First-principles data

We ran HSE06 on Al<sub>0.75</sub>Sc<sub>0.25</sub>N (wurtzite), Zn content 8.33% and Ti content 8.33% of cation sites (fully relaxed, single Al<sub>28</sub>Sc<sub>12</sub>Ti<sub>4</sub>Zn<sub>4</sub>N<sub>48</sub> SQS) (remark: this method missed its lab check) and found that its computed band gap (counting any defect levels) is 3.0 eV.
We ran r2SCAN+rVV10 on a pseudomorphic Ti overlayer on TiN(111) with a complete O layer occupying the next N lattice sites (2 monolayers) (remark: an idealized termination) and found that its work function is 3.95 eV, its shortest distance from the first layer to substrate O is 2.17 Å, its Bader charge per atom of the first layer is 0.72 e, its magnitude of the top layer's Hirshfeld spin moment per atom is 1.50 μB and its top layer's d-band centre relative to the Fermi level is 1.16 eV.
We ran r2SCAN on the F<sub>i</sub> defect in TiSi<sub>2</sub> (Cmcm, no. 63) (other low-energy F position, 1 Si + 2 Ti coordination, distance to nearest ideal Si site 1.18 Å) and found that its Bader charge of F is -0.98 e and its Bader volume of F is 8.7 Å³.
When D019 MgCd3 (P63/mmc) (r2SCAN structure) is calculated with r2SCAN+SOC, the mean Fermi velocity is 11.5 ×10⁵ m/s.
We ran transition-state theory with Eckart tunneling on r2SCAN-D4//ωB97X-D3(BJ) on the reaction AlCl3(g) + SiH4(g) → Al(SiH3)Cl2(g) + HCl(g) (remark: not checked against measurements) and found that its log10 of the rate constant in cm³ molecule⁻¹ s⁻¹ (100 °C, high-pressure limit) is -31.7, its log10 of the rate constant in cm³ molecule⁻¹ s⁻¹ (200 °C, high-pressure limit) is -27.6, its log10 of the rate constant in cm³ molecule⁻¹ s⁻¹ (300 °C, high-pressure limit) is -24.9 and its log10 of the rate constant in cm³ molecule⁻¹ s⁻¹ (400 °C, high-pressure limit) is -22.9.
When ZB ZnO containing 8.33% lithium and 8.33% indium (cation basis) (fully relaxed, single Zn<sub>40</sub>Li<sub>4</sub>In<sub>4</sub>O<sub>48</sub> SQS) is calculated with r2SCAN (remark: not checked against measurements), the lattice constant a is 4.577 Å.
We ran PBEsol on Si (Fd-3m) (in shear on (110) along [001], other stresses relaxed) and found that its true shear stress (at 1.4% shear strain) is 1.03 GPa, its true shear stress (at 3.5% shear strain) is 2.58 GPa, its true shear stress (at 7% shear strain) is 5.12 GPa, its true shear stress (at 10.5% shear strain) is 7.52 GPa, its true shear stress (at 14% shear strain) is 9.74 GPa and its true shear stress (at 17.5% shear strain) is 11.7 GPa.
We ran r2SCAN+rVV10//rev-vdW-DF2 on the reaction Ru(CH2CHCH2)2(cod)(g) → Ru(s) + 17/2 C(s) + 11/2 CH4(g) (cod: 1,5-cyclooctadiene) (remark: this method missed its lab check, putting depositions too far uphill) and found that its electronic reaction energy is -6.38 eV, its reaction free energy with each gas at 1 bar (200 °C) is -9.77 eV, its reaction free energy with each gas at 1 bar (300 °C) is -10.40 eV and its reaction free energy with each gas at 1 bar (400 °C) is -11.01 eV.
When w-Al<sub>0.83</sub>Sc<sub>0.17</sub>N:Y with Y at 16.7% of cation sites (stress-free, single Al<sub>32</sub>Sc<sub>8</sub>Y<sub>8</sub>N<sub>48</sub> special quasirandom structure, collective polarization reversal through the hexagonal-BN-like intermediate) is calculated with HSE06 on r2SCAN+rVV10 geometries (remark: not checked against measurements), the switching barrier is 143.9 meV per formula unit.
We ran r2SCAN on InAs (F-43m) at 6.25% C occupancy of the As site (1.1×10²¹ C atoms per cm³) (ordered doping with neutral centers, lattice parameters constrained to undoped r2SCAN+rVV10 values, excluding spin-orbit coupling) (remark: not checked against measurements) and found that its number of free holes per dopant is 1.
We ran RPBE on a twofold-coordinated N with a dangling bond (bonded to two Si) near Si<sub>3</sub>N<sub>4</sub>/GaN interfaces on polar GaN faces (4.8 Å into the amorphous Si3N4 from interface 2, the N face, (000-1), of GaN against Si3N4, total charge 0, reaction: N-H + H′2 → N-H′ + HH′) (remark: one path at one site in one model; not checked against measurements) and found that its reaction energy (final less initial state) is 0.00 eV.
We ran HSE06 on r2SCAN+rVV10 geometries on a 5-layer stack of WS2 in AbA CaC AcA CaC AcA stacking (sites lettered from the bottom, anions in capitals) (remark: not checked against measurements) and found that its computed band gap is 1.7 eV.
We ran DD-PBE0 on HSE06 geometries on As on Si's site next to N on O's site in α-quartz SiO2 (P3221) (charge -1, spin 1/2, about C1 symmetry, nucleus: As with 1 N at 1.70 Å and 3 O at 1.80 to 1.95 Å, part of the defect and with the most spin) (remark: this charge is never the stable one) and found that its quadrupole coupling eQVzz/h of ⁷⁵As is -223 MHz and its net spin on the atom (in its Voronoi cell) is 0.391 electrons.
We ran optB88-vdW//rev-vdW-DF2 on the reaction cyclo[CH(O)CH2CH2CHCHCH]* → chd* + O* on W(110) (chd: 1,3-cyclohexadiene) (remark: the same calculation in rev-vdW-DF2 missed its lab check) and found that its activation barrier from the adsorbed reactant is 0.27 eV.
When L12 MgAg<sub>3</sub> (Pm-3m, no. 221) (relaxed using the r2SCAN functional) is calculated with r2SCAN+SOC + Boltzmann transport with a constant relaxation time (remark: the same calculation in r2SCAN missed its lab check on Hall coefficients for a constant mean free path), the ordinary weak-field Hall coefficient at 295 K (negative if electron-like) is -0.469 ×10⁻¹⁰ m³/C.
We ran PBEsol on the (11-21) twin boundary in WC-type MoP (remark: not checked against measurements) and found that its work of separation is 4.41 J/m².